Simulation summary

At the r2SCAN-D4//ωB97X-D3(BJ) level, gaseous IrOI⁻ (doublet, anion of: iodooxoiridium) (remark: a ground state's spin is unsure) shows an electronic energy of the quartet relative to the doublet of 0.03 eV. At the ωB97M-V/SMD//B3LYP-D4 level, the fourth transition state in the aqueous cleavage of the Ge-O bond of Ge(OH)F2-OGe(OH)3 (a cluster model of GeO2) by H3PO4 (3 further explicit waters, etchant at 1 mol/L, associative path; at this point: 2 H transfers) shows a Wiberg bond index (WBI) for the Ge-O bond to the departing group of 0.38, an IAO charge on the central Ge atom of 1.78 e and an IAO charge q(O) of the leaving atom of -0.78 e. According to r2SCAN on HSE06 geometries, the F_O–V_Ga complex in β-gallium(III) oxide (charge 0, spin 1, on the Ga site with 4 O at a mean 1.84 Å and the O site with 3 Ga at a mean 1.91 Å, about C1 symmetry, nucleus: O with 2 Ga at 1.98 Å, with the most spin) has a ¹⁷O quadrupole coupling constant of -14.1 MHz and a ∫(ρ↑ − ρ↓) dV over the atom's Voronoi cell of 0.903 electrons. At the LAK with a full core hole on r2SCAN geometries level, an O atom (neighbours In at 2.05 Å (which has 5 O), In at 2.07 Å (5 O), In at 2.14 Å (4 O); 2.44 Å from the defect) at an O vacancy (charge 0; the missing O was bonded to 4 In; nearest metals In at 1.6 Å, In at 2.0 Å, In at 2.2 Å, In at 2.6 Å and Ga at 3.7 Å) in a-In–Ga–Zn–O with cation ratio In:Ga:Zn = 4:1:1 (1 eV broadening, energies calibrated against the measured ZnO peak) (remark: such values missed their lab check; a learned potential made the glass; it may ionize in a larger cell) shows an O K-edge absorption onset at a cross section of 0.25 Mb of 530.83 eV, an absorption-weighted mean photon energy ⟨E⟩ at the O K edge from 528 to 548 eV of 538.31 eV, an O K-edge XAS peak position (1st of 3 peaks) of 532.5 eV, an O K-edge absorption peak energy (2nd of 3 peaks) of 535.8 eV and an oxygen K-edge NEXAFS peak position (3rd peak out of 3) of 540.7 eV. According to rev-vdW-DF2//r2SCAN+rVV10, the reaction O-H* + SiH2(NEt2)2 → O-SiH(NEt2)2* + H2 (first ligand exchange) on amorphous SiO2 with 4.1 OH per nm² (1.45 nm² cell) (remark: not checked against measurements; one patch of a glass that a learned potential made) has a ΔE_ads of the pre-reaction complex (negative when bound) of -1.18 eV, an E(separated products) − E(separated reactants) of -1.92 eV, an energy of the separated products relative to the separated reactants for the best site identified of -1.98 eV, a reaction energy ΔE from non-interacting reactants to adsorbed products, desorption not included of -1.98 eV and a ΔE_des (gaseous product) of 0.07 eV. At the HSE06 level, a vacancy of C in C (Fd-3m) (net spin 1 μB at charge +1 and 0 μB at charge 0) (remark: the spin is unsure; may be a broken-symmetry spin state; such values missed their lab check) shows a lattice relaxation energy in charge state +1, starting from the relaxed structure of charge state 0 of 0.11 eV, a Huang–Rhys S of the final charge state +1 after a vertical transition at the geometry of charge state 0 of 1.1, a ħΩ (charge +1, +1/0 configuration coordinate) of 97 meV, a lattice relaxation energy in charge state 0, starting from the relaxed structure of charge state +1 of 0.11 eV, a Huang–Rhys S of the final charge state 0 after a vertical transition at the geometry of charge state +1 of 1.1 and a ħΩ (charge 0, +1/0 configuration coordinate) of 97 meV. At the HSE06-D3(BJ)//r2SCAN+rVV10 level, the ligand transfer F* + HBr → Br* + HF, which hands Br to a top Al atom (originally bonded to 3 O and 3 F) on fluorinated α-phase Al2O3(0001) with 15.3 F per square nanometre (1.37 nm^2 surface supercell) (remark: not checked against measurements) shows a ΔE_ads before reaction (negative if bound) of -0.20 eV, an E_rxn, isolated reactants to isolated products of 1.17 eV, a final-state energy before desorption, relative to the separated reactants of 1.08 eV and an E_des(product) of 0.09 eV. According to HSE06, the V_Ga–V_N complex in gallium(III) nitride (charge +1, spin 1/2, about C1 symmetry, nucleus: Ga with 4 N at 1.93 to 1.95 Å, 1.93 Å from the atom with the most spin) (remark: the isotropic part lacks core polarization) has an isotropic hf interaction constant a of ⁶⁹Ga of -99.2 MHz and a Ga-69 dipolar hyperfine constant A_dip (A∥ = A_iso + 2A_dip) of 3.95 MHz.